Computed values

Q: What does r²SCAN+rVV10//rev-vdW-DF2 give for the reaction of adsorbed Al(CH3)2 with adsorbed RuCl2(CO)3 to form adsorbed Al(CH3)2Cl and RuCl(CO)3 on Ru(0001) (remark: this method puts whole depositions too far uphill)?
A: The reaction energy (each species adsorbed separately) is -0.65 eV.

Task: estimate the ωB97M-V//ωB97X-D3(BJ) result for PdBr(g) + e⁻ → Pd⁻(g) + Br(g) (remark: not checked against measurements; includes a large, rough spin-orbit shift).
Answer: thermochemical threshold energy at 0 K 2.07 eV

Q: What does scalar-relativistic MP2 give for an isolated pair of neutral B and Bi atoms (lowest electronic state found, relative to the separate atoms) (remark: not checked against measurements; lacks spin-orbit coupling, which matters here)?
A: The interaction energy (1.4 Å apart) is 8.176 eV, the interaction energy (1.5 Å apart) is 4.084 eV, the interaction energy (1.6 Å apart) is 1.412 eV, the interaction energy (1.8 Å apart) is -1.248 eV and the interaction energy (2 Å apart) is -1.893 eV.

Task: estimate the transition-state theory on ωB97M-V//PBE0-D3(BJ) result for the gas-phase reaction WO2(OiPr)2 → WO2(OH)(OiPr) + propene (remark: not checked against measurements).
Answer: log10 of the high-pressure rate constant in s⁻¹ (200 °C) -9.4, log10 of the high-pressure rate constant in s⁻¹ (300 °C) -5.3 and log10 of the high-pressure rate constant in s⁻¹ (400 °C) -2.4